Calculated properties

| Compound | Space group | Theory | Result |
|---|---|---|---|
| Co$_2$Sc$_2$Se$_5$ | I4/mmm | r²SCAN+rVV10 | theoretical density 5.65 g/cm^3; energy relative to competing phases 329 meV/atom; cohesive energy (E$_{coh}$) 4.45 eV/atom; DOS(E$_F$) 0.29 per eV per atom |
| Cu$_4$VO$_4$ | I$\bar{4}$m2 | r²SCAN+U | net magnetization 0.00 μB/atom |